{"formula": "ScHgKBr6", "sg": "P-31c, no. 163", "xc": "r2SCAN+rVV10", "electric field gradient (EFG) Vzz at mercury nuclei [×10²¹ V/m²]": 0.95, "Hg quadrupolar asymmetry parameter ηQ": 0.00}
{"formula": "Co72P17Nb6C5 amorphous alloy", "xc": "r2SCAN", "remark": "a learned potential made the glass; the density missed its lab check", "mean coordination by solid-angle shells": 11.641, "mean bond length by solid-angle shells [Å]": 2.493}
{"formula": "ordoñezite (zinc antimonate)", "xc": "r2SCAN+SOC", "carrier concentration n = p in the undoped material at 900 K [per cm³]": 4.7e+15}
{"formula": "IrZnSrO5", "sg": "C2/c, no. 15", "xc": "r2SCAN", "remark": "With all its spins parallel, the crystal lies 61 meV per spin above this order in r2SCAN, which is far more than in the model. So its spins don't follow the model, and none of these values can be relied on", "Néel temperature [K]": 92, "mean-field transition temperature TMF [K]": 120, "TCW [K]": -89, "spin wave (SW) bandwidth WSW [meV]": 26, "speed of the fastest magnons [km/s]": 12, "spin-wave velocity along the slowest direction [km/s]": 8.3}
{"formula": "HgBiCsTe3", "sg": "Cmcm, no. 63", "xc": "r2SCAN+rVV10 shifted to the HSE06 gap", "direct-transition absorption coefficient α(589 nm) [per μm]": 27}
{"formula": "Ir8Cr", "sg": "I4/mmm, no. 139", "xc": "r2SCAN", "size of the Cr NMR quadrupolar coupling CQ [MHz]": 0.180}
{"formula": "Ni4Co3", "sg": "I4/mmm, no. 139", "xc": "r2SCAN+SOC", "magnetocrystalline anisotropy K [MJ/m³]": 0.34, "magneto-crystalline anisotropy energy E_MCA [meV per magnetic atom]": 0.023, "anisotropy field [T]": 0.66, "magnetic hardness parameter": 0.50, "upper bound on (BH)_max [kJ/m³]": 338}
{"formula": "HgGeSe", "sg": "P3m1, no. 156", "xc": "HSE06+SOC", "intrinsic Seebeck coefficient at room temperature [μV/K]": -54}
{"formula": "CrMoHf", "sg": "Imma, no. 74", "xc": "r2SCAN+SOC", "magnetocrystalline anisotropy K [MJ/m³]": 0.47, "magneto-crystalline anisotropy energy E_MCA [meV per magnetic atom]": 0.15}
{"formula": "HgZnF5", "sg": "C2/c", "xc": "r2SCAN", "electric field gradient (EFG) Vzz at mercury nuclei [×10²¹ V/m²]": 1.80, "Hg quadrupolar asymmetry parameter ηQ": 0.47, "size of the Hg NMR quadrupolar coupling CQ [MHz]": 16.9, "highest NQR transition frequency for Hg [MHz]": 8.73}
{"formula": "copper germanium sulfide", "sg": "Imm2, no. 44", "xc": "r2SCAN", "Cu root mean square displacement (1D RMSD) at 0 K [Å]": 0.052, "Ge root mean square displacement (1D RMSD) at 0 K [Å]": 0.041, "S root mean square displacement (1D RMSD) at 0 K [Å]": 0.050}
{"formula": "CuPtTi2", "sg": "I4/mmm, no. 139", "xc": "r2SCAN", "electric field gradient (EFG) Vzz at platinum nuclei [×10²¹ V/m²]": -20.4, "Pt quadrupolar asymmetry parameter ηQ": 0.00}
{"formula": "AuNa3O2", "sg": "P42/mnm, no. 136", "xc": "r2SCAN+SOC", "remark": "The holes are so heavy that they may hop rather than move in bands, which the calculation assumes", "relaxation-time-normalized electrical conductivity of the undoped crystal at 900 K [×10¹⁸ per Ω m s]": 5.3e-05}
{"formula": "palladium(II) selenide", "sg": "P42/mbc, no. 135", "case": "Mn_{Pd}, lattice site 8h, frac. coords 0.23 0.36 0, in the growth limit where the defect forms most readily", "xc": "r2SCAN with HSE06 band edges", "remark": "further charges may be stable", "defect formation energy at the valence band maximum (q = +1) [eV]": -0.17}
{"formula": "Al4PdRu3", "sg": "Pmmm, no. 47", "xc": "r2SCAN", "lowest-energy plasmon [eV]": 20.68, "width of the hyperbolic frequency range [eV]": 0.00}
{"formula": "Ga2AgIr2MnTi2", "sg": "P-4m2, no. 115", "xc": "r2SCAN", "size of the Mn NMR quadrupolar coupling CQ [MHz]": 0.569, "highest NQR transition frequency for Mn [MHz]": 0.171}
{"formula": "ZnAuCaGe2", "sg": "I-4m2, no. 119", "xc": "r2SCAN", "size of the Au NMR quadrupolar coupling CQ [MHz]": 126, "highest NQR transition frequency for Au [MHz]": 63.0}
{"formula": "cubic V2FeO4", "xc": "r2SCANh", "calculated lowest direct bandgap [eV]": 1.25}
{"formula": "IrBi3S6", "sg": "P21/m, no. 11", "case": "193Ir nuclear gamma resonance (NGR) spectrum", "xc": "r2SCAN+rVV10", "Ir Mössbauer ΔEQ [mm/s]": -1.98, "electric field gradient (EFG) Vzz at iridium nuclei [×10²¹ V/m²]": -12.2, "Ir quadrupolar asymmetry parameter ηQ": 0.59}
{"formula": "MAX-phase Ti2GeC", "xc": "r2SCANh", "E_form [eV/atom]": -0.9}
{"formula": "AuAg2Cu2Pd2", "sg": "C2/m, no. 12", "case": "197Au nuclear gamma resonance (NGR) spectrum", "xc": "r2SCAN", "Au Mössbauer ΔEQ [mm/s]": -0.93, "electric field gradient (EFG) Vzz at gold nuclei [×10²¹ V/m²]": -8.75, "Au quadrupolar asymmetry parameter ηQ": 0.13}
{"formula": "interface between amorphous Sc0.9Ba0.1O1.45 and 4H-SiC", "xc": "r2SCAN", "remark": "a learned potential made the glass", "gate insulator density ρ_ins [g/cc]": 3.910, "electronic contribution to the insulator's dielectric constant": 4.057}
{"formula": "a-Te63Ge30Ga7", "xc": "r2SCAN with HSE06's shift", "remark": "a learned potential made the glass; this method failed a lab check: Tauc gap, between like materials", "calculated E_Tauc [eV]": 0.554}
{"formula": "chalcopyrite CuBSe2", "sg": "I-42d, no. 122", "case": "N_{Se}", "xc": "HSE06", "E(0/−) - E_VBM [eV]": 0.07, "E_CBM - E(0/−) [eV]": 2.33}